[transition-state theory on optB88-vdW//r2SCAN+rVV10] pristine (100) surface of TiN, (cyclopentadienyl)indium adsorbed on a full inhibitor layer of aniline (bound by aniline → C6H6N* + ½ H2; 4.5 per nm²), less one molecule per cell,, 1.78 nm² supercell, gas pressure 10 Pa (remark: not checked against measurements; its electronic state is in doubt; with estimated vibrations): log10 of the fractional coverage of physisorbed or chemisorbed intact molecules in equilibrium with the gas at 250 °C, not counting reactions = -6.8